First-principles data

With r2SCAN ΔSCF on r2SCAN+rVV10 geometries, we obtain for a surface O atom (bonded to Si, and to Si of the adsorbate; 0.4 Å below the adsorbate-free surface's top heavy atom) beside the adsorbed product of the step O-SiH(NMe2)2* → O-SiH2(NMe2)* + MeN=CH2 (earlier: SiH(NMe2)3 binds at O-H and loses NMe2 as HNMe2) on amorphous SiO2 surface with OH at an areal density of 4.1 nm⁻² (0.69 nm⁻² coverage) (remark: its lab check passed, but had no case like this; one small patch, and a learned potential made the glass; the surface is metastable, as it has a lower form; the product may have lower forms) an O 1s BE (vs. E_vac of the adsorbate-free surface, one-point calibration to experiment) of 538.24 eV, an O 1s binding energy shift relative to the substrate peak of 0.03 eV, an initial-state term of ΔEB(O 1s) relative to the substrate line of -0.05 eV and a final-state relaxation term in BE(O 1s) − BE(substrate O 1s) of 0.08 eV.
Calculations on Mn replacing Ni at the (101) twin boundary in NiSi with the MnP structure (solute coverage of one atom per 1.01 nm²) with PBEsol (remark: not checked against measurements; the fracture surfaces are metastable) yield an effect of solute on work of separation, per solute atom, Rice-Wang (positive = cohesion-enhancing, negative = embrittling), ground-state solute site on either fracture surface of -0.34 eV.
With PW6B95-D3(BJ)//ωB97X-D3(BJ), we obtain for the gas-phase reaction NbF5 + CH3OH → Nb(CH3O)F4 + HF (remark: the same calculation in ωB97M-V missed its lab check on activation energies) a ΔH‡(298 K) relative to separated reactants on the singlet surface of 0.4 kJ mol⁻¹.
Calculations on Mo solute at the Σ7(321)[-111] STGB of fcc Rh (solute coverage of one atom per 0.81 nm²) with RPBE (remark: only its sign in r2SCAN was checked against measurements) yield an effect of solute on work of separation, per solute atom, Rice-Wang (positive = cohesion-enhancing, negative = embrittling), ground-state solute site on either fracture surface of -0.23 eV.
With RPBE//r2SCAN+rVV10, we obtain for the ligand transfer F* + Si(CH3)4 → CH3* + SiF(CH3)3, which hands CH3 to a top La atom (originally bonded to 9 F) on (0001)-oriented LaF3 surface (lateral cell area of 1.33 nm²) (remark: not checked against measurements; includes a rearrangement after desorption; other bonds change too) a desorption energy of the gaseous reaction product of -0.83 eV.
With HSE06, we obtain for the O–Li complex (O_{N}–Li_{Ga}) in wurtzite GaN (lowest-energy structure taken separately for each charge) (remark: not checked against measurements) an ε(+1/0) − E_VBM at ΔV/V = -1.5% (hydrostatic) of 0.158 eV, an ε(+1/0) − E_VBM at ΔV/V = +1.5% (hydrostatic) of 0.212 eV, a thermodynamic transition level ε(+1/0) relative to the valence band maximum under -2% biaxial strain in the (001) plane of 0.110 eV, a thermodynamic transition level ε(+1/0) relative to the valence band maximum under +2% biaxial strain in the (001) plane of 0.149 eV, a thermodynamic transition level (+1/0) relative to the valence band maximum, uniaxial stress along [100] giving -1% strain, energetically preferred orientation of 0.163 eV and a thermodynamic transition level (+1/0) relative to the valence band maximum, uniaxial stress along [100] giving +1% strain, energetically preferred orientation of 0.183 eV.
Calculations on the reaction Ru(cymene)(tmm)* + O* → Ru(tmm)* + cyclo[C(CH(CH3)2)CH(O)CHC(CH3)CHCH]* on Ru(0001) (cymene: p-cymene, tmm: trimethylenemethane) with optB88-vdW//rev-vdW-DF2 (remark: the same calculation in rev-vdW-DF2 missed its lab check; the path may rise further; only an estimate, as no saddle converged) yield a barrier height from the separately adsorbed reactants of 2.19 eV.
Calculations on the etch step (*Si)2(*SiH)SiF + H2O(g) → (*Si)2SiF(OH) + *SiH2 (H2O breaking the Si-Si dimer bond) on Si(100)-(2×1), with one H on each dimer atom (1.18 nm² cell) with transition-state theory on rev-vdW-DF2//r2SCAN+rVV10 (remark: r2SCAN+rVV10 missed its lab check on barriers) yield a log10 of the rate per vacant site in s⁻¹ for barrier crossing from the gas phase, 1 Torr and 25 °C of -11.6, a log10 of the rate per vacant site in s⁻¹ for barrier crossing from the gas phase, 1 Torr and 250 °C of -5.6, a log10 of the rate per vacant site in s⁻¹ for barrier crossing from the gas phase, 1 Torr and 600 °C of -2.3, a log10 of the surface reaction rate constant in s⁻¹ at 25 °C, from the adsorbed state of -5.2 and a log10 of the surface reaction rate constant in s⁻¹ at 250 °C, from the adsorbed state of 1.9.
Calculations on the gas-phase ion-pair formation e⁻ + GeMe3(OSiMe3) → GeMe2(OSiMe3)⁺ + CH3⁻ + e⁻ with PBE0-D3(BJ)//ωB97X-D3(BJ) (remark: not checked against measurements) yield a thermochemical threshold Eth(0 K) of 9.58 eV.
Calculations on gaseous TeEtCl (name: chloro(ethyl)tellurium) with ωB97M-V//ωB97X-D3(BJ) yield a Te 5p weight in the hole orbital created by vertical ionization of 86 %, a Cl 3p weight in the hole orbital created by vertical ionization of 11 % and a r_rms (ionized orbital, vertical ionization) of 1.7 Å.
Calculations on an O atom (neighbours Ga at 1.83 Å (which has 3 O), In at 2.11 Å (6 O), In at 2.14 Å (4 O); 2.7 Å from the defect) at an O vacancy holding one H (charge 0; as H on metal; the missing O was bonded to 1 In, 1 Ga and 2 Zn; nearest metals In at 1.7 Å, In at 2.2 Å, In at 2.3 Å, Zn at 2.9 Å and Ga at 3.4 Å) in amorphous InGaZnO_x (In/Ga/Zn molar ratio 4/2/3) with LAK on r2SCAN geometries (remark: not checked against measurements; a learned potential made the glass; this form is never the stable one in HSE06) yield an A_iso(¹⁷O) of -35.6 MHz, a smallest-magnitude principal component of the oxygen-17 hyperfine interaction of -28.1 MHz, an intermediate-magnitude principal component of the oxygen-17 hyperfine interaction of -28.3 MHz and a largest-magnitude principal value of the ¹⁷O hyperfine tensor of -50.3 MHz.
Calculations on the reaction [C6H5S]* + HfCp(NMe2)3 → NMe2* + [C6H5S]Hf(C5H5)(NMe2)2 (HfCp(NMe2)3 = (cyclopentadienyl)tris(dimethylamido)hafnium) at a full inhibitor layer of benzenethiol (bound by PhSH → C6H5S* + ½ H2; 5.4 per nm²), less one molecule per cell, on clean (111) facet of Cu (at a gas pressure of 10 Pa, in a 1.48 nm² simulation cell) with transition-state theory on optB88-vdW//r2SCAN+rVV10 (remark: not checked against measurements; a higher saddle may lie on the way; a surface atom is drawn up, over an unknown barrier; an inhibitor lifts off the surface, over an unknown barrier; from a constrained structure, not a true saddle; the separated products may be too high; with estimated vibrations) yield a log10 of the site-normalized net reaction rate in s⁻¹ at 150 °C, with competing channels neglected of -26.5, a log10 of the site-normalized net reaction rate in s⁻¹ at 250 °C, with competing channels neglected of -21.5 and a log10 of the site-normalized net reaction rate in s⁻¹ at 350 °C, with competing channels neglected of -17.7.
Calculations on the etch step (*Ge)2(*GeH)SiH + Cl2(g) → (*Ge)2SiHCl + *GeHCl (Cl2 breaking the Si-Ge dimer bond) on Si0.5Ge0.5(100)(2×1) with one H per dimer atom (four-coordinate silicon site, initial bond distances 1.49 Å to hydrogen and 2.38, 2.39 and 2.44 Å to germanium, 1.22 nm² cell) with transition-state theory on HSE06-D3(BJ)//r2SCAN+rVV10 with a ωB97M-V cluster correction (remark: r2SCAN+rVV10 missed its lab check on barriers; a lower path may exist; one random arrangement of the alloy) yield a log10 of the rate per vacant site in s⁻¹ for barrier crossing from the gas phase, 1 Torr and 25 °C of -8.4, a log10 of the rate per vacant site in s⁻¹ for barrier crossing from the gas phase, 1 Torr and 250 °C of -3.5, a log10 of the rate per vacant site in s⁻¹ for barrier crossing from the gas phase, 1 Torr and 600 °C of -0.7, a log10 of the surface reaction rate constant in s⁻¹ at 25 °C, from the adsorbed state of -0.9 and a log10 of the surface reaction rate constant in s⁻¹ at 250 °C, from the adsorbed state of 4.9.
With transition-state theory on rev-vdW-DF2//r2SCAN+rVV10, we obtain for the reaction [C5H7O2]* + Ru(PhEt)(Et-chd) → [C5H7O2]Ru(PhEt)* + Et-chd (Ru(PhEt)(Et-chd) = (1-ethyl-1,4-cyclohexadiene)(ethylbenzene)ruthenium) at a full inhibitor layer of acetylacetone (enol) (bound by Hacac → C5H7O2* + ½ H2; 3.4 per nm²), less one molecule per cell, on bare TiN(100) (1.78 nm² cell, gas at 10 Pa) (remark: not checked against measurements; a higher saddle may lie on the way; a spectator ligand has slipped on or left its metal; from a constrained structure, not a true saddle; its electronic state is in doubt; with estimated vibrations) a log10 of the site-normalized net reaction rate in s⁻¹ at 150 °C, with competing channels neglected of -24.0, a log10 of the site-normalized net reaction rate in s⁻¹ at 250 °C, with competing channels neglected of -19.7 and a log10 of the site-normalized net reaction rate in s⁻¹ at 350 °C, with competing channels neglected of -16.7.
Calculations on Ce-doped polar orthorhombic HfO2 (Pca2₁) with Ce on 6.25% of cation sites (film orientation (111), biaxial strain +2%, one Hf30Ce2O64 SQS, switching path: uniform, via tetragonal) with r2SCAN+rVV10 yield a volume per cation site at the transition state of 34.22 Å3 and a calculated energy gap (at the transition state) of 2.5 eV.
With r²SCAN, we obtain for amorphous TaN with one added Ta atom (inserted into the largest voids, then relaxed, average over sites) (remark: a learned potential made the glass) a QB(Ta) at the TS of the lowest-Ea hop of 1.52 e, a V_Bader(Ta) at the lowest-barrier saddle point of 14.1 Å3, an atomic magnetic moment of Ta at the saddle of the minimum-barrier hop of 0.0 μ_B and a NN distance of Ta (saddle point, lowest-barrier hop) of 1.99 Å.
Calculations on the gas-phase protolysis Co(tmeda)Cl2 + N2H4 → Co(NH2NH)(tmeda)Cl + HCl (tmeda: tetramethylethylenediamine) with r2SCAN-D4//ωB97X-D3(BJ) (remark: the same calculation in ωB97M-V missed its lab check on transition metals' reaction enthalpies) yield an enthalpy of reaction at 298 K of 112.0 kJ mol⁻¹.
Calculations on C on Al's site in α-Al2O3 [R-3c] (charge +3, C1 but nearly C3 symmetry) with HSE06 at r2SCAN's lattice yield an average distance between the defect C atom and 3 neighboring O atoms of 1.292 Å.
With HSE06 ΔSCF on r2SCAN geometries, we obtain for a Zn atom (with a share of the trapped electrons; neighbours O at 1.93, 1.98 and 2.01 Å; nearest metal In at 2.77 Å; 2.1 Å from the defect) at an O vacancy (charge 0; the missing O was bonded to 3 In and 1 Zn; nearest metals In at 1.2 Å, Zn at 2.1 Å, In at 2.3 Å, In at 3.1 Å and In at 3.2 Å) in amorphous In-Zn-O with In:Zn = 1:2 (remark: not checked against measurements; a learned potential made the glass; the structure isn't a minimum in HSE06) a ΔEB(Zn 2p) with respect to the pristine-film Zn average of -0.18 eV.
Calculations on V [Im-3m] (structure optimized with r2SCAN) with LAK + Boltzmann transport with a constant mean free path (remark: not checked against measurements) yield a transverse orbital magnetoresistance Δρ/ρ at Bλ = 100 T nm (averaged over three axes) of 0.14 %, a transverse orbital magnetoresistance Δρ/ρ at Bλ = 1000 T nm (averaged over three axes) of 8.0 %, an ordinary (orbital) longitudinal magnetoresistance averaged over three axes at a field–mean-free-path product of 100 T nm of 0.060 % and an ordinary (orbital) longitudinal magnetoresistance averaged over three axes at a field–mean-free-path product of 1000 T nm of 2.2 %.
With r2SCAN+rVV10, we obtain for perovskite BaTiO3 with 1 Mg for Ti and 2 Ta for Ti in 8 formula units (lowest arrangement found, stress-free, space group Cm, pseudocubic axes a ≤ b ≤ c) (remark: not checked against measurements; includes local shifts around the defects) an average polar shift of Ti in the a direction of 0.060 Å, a mean Ti polar displacement along the b axis of 0.102 Å and an average polar displacement of Ti along c of 0.102 Å.
With B2GP-PLYP-D3(BJ)//ωB97X-D3(BJ), we obtain for gaseous PtOBr (name: bromooxoplatinum) (remark: not checked against measurements) a vertical photodetachment energy of the anion of 3.98 eV.
Calculations on a Ga atom (bonded to 4 O; 4.00 Å from the defect) at interstitial H (charge -1; as H on metal; nearest metals Zn at 1.6 Å, In at 2.0 Å, Zn at 3.2 Å, Zn at 3.3 Å and In at 3.7 Å) in underdense amorphous InGaZnO4 of density 5.53 g/cm³ with r²SCAN (remark: not checked against measurements; a learned potential made the glass; usually not the lowest form at this charge; without the cell's charged background, about 0.2 eV higher per unit of positive charge; with the core hole its sign may differ) yield a Ga 1s binding energy shift in the initial-state approximation, relative to the Ga mean in the pristine film of 0.09 eV and a defect-induced initial-state shift in the Ga 1s binding energy of the same atom of -0.06 eV.
Calculations on F_O in amorphous In-Ga-Zn-O (In:Ga:Zn = 1:3:6) (on a host O site, original nearest neighbours Ga (1.82 Å), Ga (1.83 Å) and Zn (1.98 Å)) with HISS (remark: a learned potential made the glass; not checked against measurements; one site in one model; the ion has left its site, so it's more like an interstitial near a neutral vacancy) yield a (+/-) CTL below the CBM of 0.09 eV.
Calculations on the reaction SiF2CH3* → CH3* + SiF2* on Si-terminated tetragonal MoSi2(112) with r2SCAN+rVV10//rev-vdW-DF2 (remark: the same calculation in rev-vdW-DF2 missed its lab check; only an estimate, as no saddle converged) yield an intrinsic activation energy of the surface step, from the adsorbed reactant of 0.78 eV.
Calculations on an ordered monolayer of the carboxylic acid C13H26O2 (R-COOH → RCOO* + ½ H2, R = dodecyl) on clean Ag(111) single-crystal surface (3.97 molecules per square nanometre, with 2 in the computational cell) with r2SCAN+rVV10 on rev-vdW-DF2 geometries (remark: not checked against measurements) yield a SAM formation energy per molecule vs the unfunctionalized surface and gas-phase precursor (negative if exothermic) of -1.39 eV and a work function of the bare surface of 4.55 eV.
With r²SCAN, we obtain for a Si dangling bond (backed by three Si, a centre of the Pb family) with B in place of the Si near the interface of structural model 3 of the Si(001)/SiO2 interface (Si side of interface 1, d = 0.9 Å) (remark: one site in one model; not checked against measurements) a passivation reaction energy (negative if exothermic) exchanging atoms with α-rhombohedral B and Si (Fermi level at mid-gap of Si) of 0.02 eV.
With PBEsol + Boltzmann transport with a constant mean free path, we obtain for NbBe12 [I4/mmm] (structure optimized with r2SCAN) (remark: the same calculation in r2SCAN missed its lab check) an ordinary low-field Hall coefficient RH for B ∥ a at 295 K (negative for electrons) of 2.21 ×10⁻¹⁰ m³/C, a low-field ordinary RH (295 K, H ∥ c) of 5.32 ×10⁻¹⁰ m³/C and a low-field ordinary Hall constant at 295 K, averaged over field directions (positive if hole-like) of 3.25 ×10⁻¹⁰ m³/C.
Calculations on the gas-phase ion-pair dissociation e⁻ + CCl2Br2 → CCl2Br⁺ + Br⁻ + e⁻ with ωB97M-V//ωB97X-D3(BJ) (remark: not checked against measurements) yield a thermochemical threshold Eth(0 K) of 6.88 eV.
Calculations on the aqueous [Co(CH4N2O)(H2O)5]²⁺ ion (octahedral, quartet, ligand bound by 1 carbonyl O; ligand, in any protonation state: urea) with B3LYP-D4/C-PCM with no outer waters yield a bond length from Co to the ligand's carbonyl O of 2.054 Å, a shortest bond distance between cobalt and an aqua ligand of 2.126 Å and a longest Co–OH2 bond length of 2.146 Å.
With ωB97M-V//ωB97X-D3(BJ), we obtain for the gas-phase dissociation Al(SiMe3)Cl2⁻ → Al(SiMe3)Cl + Cl⁻ (remark: not checked against measurements) an E_diss at 0 K of 2.37 eV.
Calculations on a 4-atom Au cluster on bare β-Mo2N(001) (unreacted on the surface) with RPBE (remark: the same calculation in r2SCAN+rVV10 missed its lab check) yield an energy of the heaped or upright form less the flat-lying form of 1.03 eV.